Computed values

CaIn2Sb2 [P63/mmc] by r2SCAN+rVV10 → states at the Fermi level per eV per atom of its element (Ca 3d) 0.009, states at the Fermi level per eV per atom of its element (In 5s) 0.026, states at the Fermi level per eV per atom of its element (In 5p) 0.007, states at the Fermi level per eV per atom of its element (Sb 5s) 0.003, states at the Fermi level per eV per atom of its element (Sb 5p) 0.028
FrAgF$_5$ [Immm, No. 71] by HSE06 hybrid DFT → calculated least direct gap 1.43 eV, calculated band gap with spin-orbit coupling 1.34 eV
Rb$_2$NpI$_4$Cl$_2$ [C2/m, No. 12] by r2SCAN+rVV10 → energy above hull 19 meV/atom, cohesive energy 3.39 eV/atom, density 4.68 g/cm³, formation energy with spin-orbit coupling -1.717 eV/atom
LaPt$_2$P$_2$ [I4/mmm, No. 139] by r2SCAN meta-GGA → volume 18.0 Å³ per atom
Cr$_3$Sb(PO$_4$)$_4$ [Pm, No. 6] by r2SCAN+U → nearest neighbours (P–O) 1.49 Å, nearest neighbours (Cr–O) 1.92 Å, nearest neighbours (Sb–O) 2.10 Å
Na2SnAs2Se6 [P-3] by r2SCAN+rVV10 shifted to the HSE06 gap → refractive index at 589 nm (across c) 3.52, refractive index at 589 nm (along c) 2.89
elpasolite-type (NH$_4$)$_2$NaInF$_6$ by r2SCAN meta-GGA → electrons per atom (filled shells, H 1s) 0.4, band centre from the valence band top (filled shells, H 1s) -5.69 eV, electrons per atom (filled shells, F 2p) 5.7, band centre from the valence band top (filled shells, F 2p) -0.74 eV
Co$_5$Ir [C2/m, No. 12] by r2SCAN meta-GGA → resistivity times mean free path along worst axis 7.71 ×10⁻¹⁶ Ω m², spin polarisation of current 29 %
Ca5In4Ga [P4/mmm] by r2SCAN meta-GGA → shear modulus 23.5 GPa, Young's modulus 58.7 GPa, Poisson ratio 0.25, density 4.40 g/cm³, hydrostatic bulk modulus 38.5 GPa, universal anisotropy index 2.8
VFe$_4$Pd$_{15}$ [P4/mmm, No. 123] by r2SCAN meta-GGA → mean Bader basin volume (V) 10.1 Å³, mean Bader basin volume (Fe) 10.8 Å³, mean Bader basin volume (Pd) 15.7 Å³
Zr9Pd11 [I4/m] by r2SCAN meta-GGA → resistivity times mean free path along worst axis 23.1 ×10⁻¹⁶ Ω m²
Rb$_2$SnO$_3$ [Cmcm, No. 63] by r2SCAN + SOC → valence spin splitting 0.00 meV, valence spin splitting coefficient α 0.00 eV Å, conduction spin splitting 0.00 meV, conduction spin splitting coefficient α 0.00 eV Å
SrRh$_2$SnBi [P4/nmm, No. 129] by r2SCAN meta-GGA → plasma frequency 3.79 eV, rms Fermi velocity 4.45 ×10⁵ m/s, resistivity times mean free path 16.4 ×10⁻¹⁶ Ω m², lowest plasma frequency 2.83 eV, highest plasma frequency 4.18 eV, resistivity times mean free path along best axis 13.5 ×10⁻¹⁶ Ω m²
NaLiLu$_2$F$_8$ [Cmcm, No. 63] by r2SCAN + SOC → valence spin splitting 0.00 meV, valence spin splitting coefficient α 0.00 eV Å, conduction spin splitting 0.00 meV, conduction spin splitting coefficient α 0.00 eV Å
MgIn$_3$Sn$_3$ [R$\bar{3}$, No. 148] by r2SCAN meta-GGA → electrons per atom (filled shells, In 5s) 1.4, band centre from the Fermi level (filled shells, In 5s) -4.64 eV, electrons per atom (filled shells, In 5p) 1.9, band centre from the Fermi level (filled shells, In 5p) -3.80 eV, electrons per atom (filled shells, Sn 5s) 1.7, band centre from the Fermi level (filled shells, Sn 5s) -6.55 eV
Ba2Eu2BiSbO [I4mm] by r2SCAN+rVV10 → states at the Fermi level per eV per atom of its element (Sb 5p) 0.005, states at the Fermi level per eV per atom of its element (O 2p) 0.009
GdNiSb [F$\bar{4}$3m, No. 216] by r2SCAN meta-GGA → electrons per atom (filled shells, Gd 5d) 2.4, band centre from the valence band top (filled shells, Gd 5d) -2.51 eV, electrons per atom (filled shells, Gd 4f) 7.1, band centre from the valence band top (filled shells, Gd 4f) -4.93 eV, electrons per atom (filled shells, Ni 3d) 8.9, band centre from the valence band top (filled shells, Ni 3d) -1.65 eV
MgNiCo$_5$O$_{12}$ [P1, No. 1] by r2SCAN+U+rVV10 → electron mass (at 9° from b) 7.7 m_e, electron mass (at 13° from the normal to the bc plane) 10 m_e
C18H18CoN4O6 [P-1] by r2SCAN+rVV10 → bulk over shear modulus 2.82, longitudinal sound speed 4.40 km/s, transverse sound speed 2.16 km/s, mean sound speed 2.43 km/s, Debye temperature 343 K, minimum lattice thermal conductivity 1.1 W/(m K)
Y$_6$Ge$_2$AsSe$_3$ [C2/m, No. 12] by r2SCAN+rVV10 → permittivity at 633 nm (ε1) 5.8, permittivity at 633 nm (ε2) 9.1
VNi$_6$Zn [P4/mmm, No. 123] by r2SCAN meta-GGA → unscreened plasma energy of free electrons 2.66 eV, least unscreened plasma energy over polarisations 2.29 eV, lowest plasmon 11.86 eV, plasmonic quality −ε1/ε2 at 633 nm 0.43, sunlight absorbed by an opaque piece 30 %, daylight through a 10 nm film 12 %
VCo2Al3 [P4/mmm] by r2SCAN meta-GGA → field gradient Vzz (V) -0.59 ×10²¹ V/m², field gradient's asymmetry (V) 0.00, quadrupole coupling size (V) 0.736 MHz, highest NQR line (V) 0.158 MHz, field gradient Vzz (Co) 2.51 ×10²¹ V/m², field gradient's asymmetry (Co) 0.00
Ru$_2$NbIn [Fm$\bar{3}$m, No. 225], 99Ru Mössbauer spectrum by r2SCAN meta-GGA → isomer shift against Ru metal (Ru) -0.43 mm/s, quadrupole coupling (Ru) 0.00 mm/s
Ba3ZrOs2O9 [P63/mmc] by r2SCAN meta-GGA → mean Bader charge (Ba) 1.60 e, mean Bader charge (Zr) 2.57 e, mean Bader charge (Os) 1.90 e, mean Bader charge (O) -1.24 e
AcCdIO$_6$ [P312, No. 149] by r2SCAN shifted to the HSE06 gap → onset of direct absorption at 1 per μm 4.72 eV, calculated onset above band gap 0.85 eV, onset of direct absorption at 10 per μm 5.39 eV, direct absorption at 589 nm 0.00 per μm, efficiency of an ideal solar cell 0.5 μm thick by direct absorption 0.0 %
La4PdIn3 [P4/mmm] by r2SCAN meta-GGA → colour CIELAB (L*) 81, colour CIELAB (a*) -3, colour CIELAB (b*) 5, colour CIELAB (C*) 6
Y$_2$O$_2$(SO$_4$) [C2/c, No. 15] by r2SCAN meta-GGA → electron effective mass 1.10 electron masses
Pb$_2$Cu$_{10}$O$_4$(SeO$_3$)$_4$Cl$_7$ [Cm, No. 8] by r2SCAN+rVV10 → electron effective mass 5.30 electron masses
SrV$_3$O$_7$ [Pmmn, No. 59] by r2SCAN+U shifted to the HSE06 gap → refractive index at long wavelengths 1.93, electronic permittivity 3.72, refractive index at 589 nm 1.97, birefringence at long wavelengths 0.235, birefringence at 589 nm 0.246, Abbe number 32
Sc3NiCu2 [Cmmm] by r2SCAN meta-GGA → quadrupole coupling size (Cu) 0.959 MHz, highest NQR line (Cu) 0.514 MHz
HfPd2Zn3 [P6/mmm] by r2SCAN meta-GGA → states at Fermi level with spin-orbit coupling 0.59 per eV per atom
matlockite-type TbOCl by r2SCAN shifted to the HSE06 gap (remark: 4f levels left out) → onset of direct absorption at 1 per μm 7.02 eV, calculated onset above band gap 0.60 eV, onset of direct absorption at 10 per μm 7.26 eV, direct absorption at 589 nm 0.00 per μm, efficiency of an ideal solar cell 0.5 μm thick by direct absorption 0.0 %